Computed values

compound & symmetry & system & functional & remark & result \\
\hline
Ir₂PtRhAl₂ & No. 99 & - & HSE & - & volume 13.8 Å³ per atom \\
Hf₃TaN & No. 221 & - & SOGGA & - & lowest optical phonon at the zone centre (negative if imaginary) 124.7 cm⁻¹ \\
SrCaAg₂Au₂Si₄ & No. 21 & on the lattice of SrCaAg2Cu2Si4 & r²SCAN & - & density of states within about 0.2 eV of the Fermi level 0.249 states/eV per atom \\
V₆Cr₃Mo & No. 38 & - & GGA-PBEsol & - & density of states within about 0.4 eV of the Fermi level 1.139 states/eV per atom; highest zone-centre vibration of the computed cell 310.7 cm⁻¹; energy of mixing from V3Cr2 and V3Mo2 in the I4/mmm structure 15.35 meV/atom \\
MgAg₂SiTe₄ & No. 121 & -2% biaxial strain in the (100) plane & MACE-MPA-0 (machine-learned potential) & - & energy relative to the unstrained cell 2.876 meV/atom; mean in-plane stress, positive in tension -0.717 GPa \\
MgNb₂B₆ & No. 191 & - & GGA-PBEsol & without LO-TO splitting & highest zone-center phonon 872 cm⁻¹ \\
C15 NbCo2 & Fd-3m & +1% uniaxial strain along [111] & GGA-PBEsol & - & lowest optical phonon at the zone centre (negative if imaginary) -80.56 cm⁻¹ \\
AgCo2BO4 & I-42m & - & LAK & not the ground state & largest spin moment on one atom 2.640 μB \\
LaZrNO₂ & No. 24 & - & GGA-PBEsol & - & highest zone-centre vibration of the computed cell 805.2 cm⁻¹ \\
Hg₃SnS₂Te₂ & No. 156 & at 6 GPa & vdW-DF3-opt2 & - & computed band gap 0.00 eV \\
Nb₂ZnCl₆ & No. 12 & - & PBEsol+DMFT & - & largest lasting moment of a d shell in the paramagnet 0.256 μB; largest instantaneous moment of a d shell 1.602 μB; mass enhancement of the quasiparticles 1.377 \\
Al₂InGa₂As₅ & No. 8 & - & mBJ & - & electron effective mass 0.11 electron masses \\